{"compound": "regular Ge-Ge bond with added H and OH near the interface of GeO2 on Ge(001)", "system": "Ge side of interface 1, d = 1.1 Å", "method": "HSE06 hybrid DFT", "remark": "one site in one model; a lower structure may be missing; not checked against measurements", "passivation reaction energy (negative if exothermic) exchanging atoms with H2 molecules and O2 molecules (Fermi level at mid-gap of Ge) [eV]": -2.10, "passivation reaction energy (negative if exothermic) from H2O (Fermi level at mid-gap of Ge) [eV]": 0.51}
{"compound": "O vacancy with added OH near the interface of SiO2 on Si(001) (model 2)", "system": "Si side of interface 1, d = 0.8 Å", "method": "HSE06 hybrid DFT", "remark": "one site in one model; a lower structure may be missing; not checked against measurements", "passivation reaction energy (negative if exothermic) exchanging atoms with H2 molecules and O2 molecules (Fermi level at mid-gap of Si) [eV]": -3.17, "passivation reaction energy (negative if exothermic) from H2O, releasing 1/2 H2 (Fermi level at mid-gap of Si) [eV]": -0.56}